| Formula | Space group | Case | Functional | Remark | Result |
|---|---|---|---|---|---|
| c-BP | - | As substituting for B ($\mathrm{As_{B}}$), q = +2, defect density 1×10²⁰ cm⁻³, RTA at 300 K, without phonon-carrier scattering | HSE06 (partly with r2SCAN force constants) + T-matrix and Boltzmann transport | the same calculation in r2SCAN missed its lab check on dopants that give free carriers; from a small supercell, whose images affect the defect strongly | phonon frequency (below which 50% of the heat is carried) 3.4 THz; phonon mean free path (below which 50% of the heat is carried) 400 nm |
| Ru (0001), bare | - | reaction RuCpEt(CO)2 → C9H9O2Ru* + H* (by C-H scission; RuCpEt(CO)2 = dicarbonyl(cyclopentadienyl)(ethyl)ruthenium) at a full inhibitor layer of acetylacetone (enol) (bound by Hacac → C5H7O2* + ½ H2; 2.5 per nm²), 10 Pa gas pressure, 1.57 nm² cell | transition-state theory on rev-vdW-DF2//r2SCAN+rVV10 | not checked against measurements; assumes that the H is carried off; the inhibitors move aside, over an unknown barrier; with estimated vibrations | log10 of the net rate per site in s⁻¹, ignoring competing reactions (150 °C) -9.3; log10 of the net rate per site in s⁻¹, ignoring competing reactions (250 °C) -8.1; log10 of the net rate per site in s⁻¹, ignoring competing reactions (350 °C) -7.2 |
| pair of neutral Cu and Ba atoms in vacuum | - | pair energy minus the sum of the isolated-atom energies, lowest state found | scalar-relativistic CCSD(T) | not checked against measurements | interaction energy (1 Å apart) 161.7 eV; interaction energy (1.1 Å apart) 101.1 eV; interaction energy (2 Å apart) 1.574 eV; interaction energy (2.2 Å apart) -0.006 eV; interaction energy (2.4 Å apart) -0.830 eV |
| dissociative (e,2e) reaction of gas-phase BCl$_2$(NH$_3$) leading to neutral BCl(NH$_3$) and the Cl⁺ ion | - | - | CCSD(T)//ωB97X-D3(BJ) | not checked against measurements | thermochemical threshold energy at 0 K 17.11 eV |
| pair of neutral He and Ta atoms in vacuum | - | collision: head-on, energy: CM frame, electronic state: lowest found | scalar-relativistic MP2 | not checked against measurements; lacks spin-orbit coupling, which matters here | distance of closest approach (at 1 eV) 1.728 Å; distance of closest approach (at 3 eV) 1.427 Å; distance of closest approach (at 10 eV) 1.161 Å; distance of closest approach (at 30 eV) 0.919 Å; distance of closest approach (at 100 eV) 0.662 Å |
| attack of aqueous F⁻, accompanied by NH$_4$⁺, on SiO$_2$ (modeled by the Si(OSiH$_3$)F$_2$-OSiH$_3$ cluster) with rupture of the Si–O bond | - | with 3 extra water molecules treated explicitly, 1 mol L⁻¹ preassembled etchant, via an associative pathway | PBE0-D3(BJ)/SMD//B3LYP-D4 | this method missed its lab check | Gibbs energy barrier at 25 °C (largest rise from the reactants or any minimum reached first) 48.9 kJ/mol; log10 of the Eyring rate per bond in s⁻¹ (25 °C, 1 mol/L of preassociated etchant) 4.2 |
| amorphous InGaZnO4 | - | H atom (of a hydroxyl; nearest O at 0.973 and 2.25 Å; its O has Zn at 1.93 Å (which has 4 O), In at 2.25 Å (5 O), In at 2.33 Å (4 O)) at interstitial H (charge -1; as a hydroxyl; nearest metals Zn at 2.4 Å, Ga at 2.6 Å, In at 2.6 Å, In at 2.9 Å and Zn at 3.2 Å) | HSE06 on r2SCAN geometries | such values missed their lab check, which had only other elements; a learned potential made the glass; it may ionize in a larger cell; metals trap two of the electrons, and in HSE06 such forms are almost never as stable as charge +1; includes a lasting rearrangement of the glass | quadrupole coupling C_Q of ²H 0.277 MHz; field-gradient asymmetry η 0.04 |
| HfZrO4 | Cmmm | interstitial Zn | HSE06 hybrid DFT | a lower state may be missing; a less sure level; a charge may not be stable; this method missed its lab check on levels | zero phonon line (hole capture at charge +1) 5.09 eV; relaxation energy (hole capture at charge +1) 0.96 eV; mean phonon energy (hole capture at charge +1) 76 meV; lower bound on the Huang Rhys factor (hole capture at charge +1) 12.6; classical barrier to nonradiative capture (hole capture at charge +1) 4.46 eV; emission peak if radiative (hole capture at charge +1) 4.13 eV |
| reaction 3 Ir(acac)(CO)2(g) + 5/3 Si3H8(g) → Ir3Si5(s) + 3 CH3C(O)CHCCH2(g) + 3/2 CO2(g) + 9/2 CO(g) + 20/3 H2(g) + 3/2 H2O(g) | - | acac: acetylacetonate | ωB97M-V with measured sublimation enthalpies and rev-vdW-DF2's formation energy of the solid | this method missed its lab check | reaction enthalpy at 298 K -0.13 eV |
| single Mo atom adsorbed on a pseudomorphic Rh bilayer on Ir(111) | - | - | transition-state theory on RPBE with PBEsol's prefactor | not checked against measurements; the added element's arrangement is assumed | rate per path of hopping in the easiest direction (25 °C) 22000 s⁻¹; rate per path of hopping in the easiest direction (100 °C) 960000 s⁻¹; rate per path of hopping in the easiest direction (250 °C) 7.3e+07 s⁻¹; rate per path of hopping in the easiest direction (400 °C) 8e+08 s⁻¹ |
| bare W(110) | - | C atom (in C6H5S; bonded to H and 2 C, and to W of the surface; C-C 1.44 Å, C-surface W 2.53 Å; one of 2 alike) of reacted PhSH (split into C6H5S (on W) and H (on W)), coverage 0.88 per nm² | r2SCAN ΔSCF on r2SCAN+rVV10 geometries | not checked against measurements; other products may be lower | core-level C 1s binding-energy shift (relative to C bonded to H and 2 C in gaseous PhSH, 1.39 and 1.40 Å from its heavy neighbours, after adding the adsorbate-free surface's work function) -0.58 eV; initial-state part of the C 1s shift (relative to C bonded to H and 2 C in gaseous PhSH, 1.39 and 1.40 Å from its heavy neighbours, after adding the adsorbate-free surface's work function) 2.16 eV; final-state (screening) part of the C 1s shift (relative to C bonded to H and 2 C in gaseous PhSH, 1.39 and 1.40 Å from its heavy neighbours, after adding the adsorbate-free surface's work function) -2.74 eV |
| gas-phase reaction SiBr2I2 → SiBr2I + I | - | - | a collision-limit estimate on ωB97M-V//PBE0-D3(BJ) with Lindemann falloff | not checked against measurements | log10 of an upper bound on the rate constant in s⁻¹ (300 °C, in 100 Pa of N2) -9.4 |
| gas-phase dissociation GaCl2(NMe3)⁻ → GaCl(NMe3)⁻ + Cl | - | - | ωB97M-V//ωB97X-D3(BJ) | not checked against measurements | dissociation energy at 0 K 5.05 eV |
| SiHN(CH$_3$)$_2$* ⟶ SiN(CH$_3$)$_2$* + H* at the Si-terminated (011) facet of RhSi (MnP structure type, lattice constants b < a < c) | - | - | optB88-vdW//rev-vdW-DF2 | the same calculation in rev-vdW-DF2 missed its lab check | activation barrier from the adsorbed reactant 0.74 eV |
| free-standing α-Al$_2$O$_3$(01$\bar{1}$2) slab (corundum, R$\bar{3}$c) with 8 cation layers | - | +2% biaxially strained bare slab, indexed to a 4.8 × 4.8 × 13.0 Å cell | r2SCAN+rVV10 | this method missed its lab check | change from the bulk in the spacing between cation layers 1 and 2 (counted from the surface, mean of both faces) -10.1 %; change from the bulk in the spacing between cation layers 2 and 3 (counted from the surface, mean of both faces) 3.2 %; change from the bulk in the spacing between cation layers 3 and 4 (counted from the surface, mean of both faces) -1.3 %; change from the bulk in the spacing between cation layers 4 and 5 (counted from the surface, mean of both faces) 0.3 % |
| InP | - | Sb substituting for In ($\mathrm{Sb_{In}}$), neutral point defects, number density 1·10²⁰ cm⁻³ | HSE06 (partly with r2SCAN force constants) + T-matrix and Boltzmann transport | the same calculation in r2SCAN missed its lab check; from a small supercell, whose images affect the defect strongly; the force constants are rough | reduction of the lattice thermal conductivity at 300 K 74 %; added thermal resistivity at 300 K 41 m K/kW |